Within B3LYP-D4/C-PCM with no outer waters, [Hg(C₁₀H₁₂N₂O₈)(H₂O)]2− in water (distorted capped trigonal prismatic, singlet, ligand bound by 2 amine N and 4 carboxyl O; ligand, in any protonation state: ethylenediaminetetraacetate) is found to have a minimum Hg–O_carboxyl bond distance of 2.370 angstrom, a maximum bond length d(Hg–O) to the ligand's carboxyl oxygen of 2.652 angstrom, a Hg–N(amine) distance of 2.442 angstrom and a Hg–OH₂ distance of 2.662 angstrom.

Within HSE06 ΔSCF on r2SCAN+rVV10 geometries, a C atom (in C6H16HfN2; bonded to 2 H, N and C; one of 2 alike) of the adsorbed product of the step O-H* + O-Hf(NEtMe)3* → (O)2Hf(NEtMe)2* + HNEtMe (earlier: Hf(NEtMe)4 binds at O-H and loses NEtMe as HNEtMe) on amorphous Ta₂O₅ with a surface OH density of 4.7 nm⁻² (adsorption density 0.79 nm⁻²) (remark: its lab check passed, but had no case like this; one small patch, and a learned potential made the glass; the surface is metastable, as it has a lower form; the product may have lower forms) is found to have a C 1s core ionization energy (relative to the vacuum level of the surface with no adsorbate, calibrated using one experimental peak) of 290.41 eV.